Formula & Method & Remark & Result \\
\hline
Ag(110)/NaAlF$_4$(010) interface & r²SCAN+rVV10 & this method failed a lab check: work of separation & separation work 0.362 J m-2 \\
Pm-3m ThRh3(100) on P42/ncm AuBr(001) & r²SCAN+rVV10 with HSE06 band edges & this method failed a lab check: a barrier's change between two metals on one substrate & electron Schottky barrier 1.54 eV; hole Schottky barrier 0.961 eV \\
HfNI on MoTeSe & r²SCAN+rVV10 with HSE06 band edges & - & CBO (HfNI − MoTeSe) 0.271 eV \\
Ba$_3$SnO(111)/BaF$_2$(111) interface & r²SCAN+rVV10 & this method failed a lab check: work of separation & separation work 0.895 J m-2 \\
Na(110)/Ni$_2$Ge(101) interface, fit 3 & r²SCAN+rVV10 & - & separation work 1.45 J m-2; shortest nearest-neighbor distance across the interface 2.81 Å; junction contact potential -2.01 eV \\
AlSb(110)/As$_2$Te$_3$(201) interface & r²SCAN+rVV10 & - & separation work 0.317 J m-2; shortest nearest-neighbor distance across the interface 2.71 Å; interface dipole 0.348 eV \\
SrPd$_5$(0001)/Ta$_2$N(0001) interface & r²SCAN+rVV10 & - & separation work 5.63 J m-2; shortest nearest-neighbor distance across the interface 2.66 Å; junction contact potential 0.209 eV \\
Ga$_2$Te$_5$(121)/monoclinic Ga$_2$O$_3$(100) heterojunction & r²SCAN+rVV10 with HSE06 band edges & - & VBO (Ga$_2$Te$_5$ − Ga$_2$O$_3$) 2.70 eV; CBO (Ga$_2$Te$_5$ − Ga$_2$O$_3$) 0.0282 eV \\
PdS$_2$/MoSeTe heterobilayer & HSE06 with r²SCAN's spin-orbit shift & - & theoretical band gap E$_g$ of MoSeTe 1.59 eV; theoretical band gap E$_g$ of PdS$_2$ 2.21 eV \\
CaI$_2$/GeS heterobilayer & r²SCAN+rVV10 with HSE06 band edges & this method failed a lab check: barrier for holes & VBO (GeS − CaI$_2$) 1.64 eV \\
ZnTe(100)/BaO(100) heterojunction & r²SCAN+rVV10 with HSE06 band edges & - & VBO (ZnTe − BaO) 1.63 eV; CBO (ZnTe − BaO) 0.440 eV \\
P-3m1 Ta2C(10-10) on Fm-3m LaP(100) & r²SCAN+rVV10 & this method failed a lab check: work of separation & separation work 2.70 J m-2 \\